r²SCAN ΔSCF on r²SCAN+rVV10 geometries gives a Si atom (in Cl3Si; bonded to 3 Cl, and to O of the surface) of the adsorbed product of the step O-H* + SiCl4 → O-SiCl3* + HCl on hydroxylated m-ZrO2(-111) slab with 4.5 bridge-bonded OH per nm² of surface (θ = 0.75 nm⁻²) (remark: not checked against measurements; the product may have lower forms) a silicon 2p3/2 core-electron binding energy shift (ΔCEBE) from Si bonded to 4 Cl in gaseous SiCl4 of -2.19 eV, an initial-state Si 2p3/2 chemical shift referenced to Si bonded to 4 Cl atoms in the free SiCl4 molecule of -1.11 eV and a screening contribution to the Si 2p3/2 binding energy shift with respect to Si bound to 4 Cl atoms in gaseous SiCl4 of -1.08 eV. PBEsol ΔSCF on r²SCAN+rVV10 geometries gives a Si atom (in Cl2HSi; bonded to H and 2 Cl, and to 3 Cu of the surface) of reacted SiHCl3 (split into Cl2HSi (on Cu) and Cl (on Cu)) on clean (111) surface of copper (θ = 1.14 nm⁻²) (remark: not checked against measurements; other products may be lower) a Si 2p3/2 core-level shift relative to Si bonded to H and 3 Cl in gas-phase SiHCl3, with the work function of the adsorbate-free surface added of -3.63 eV.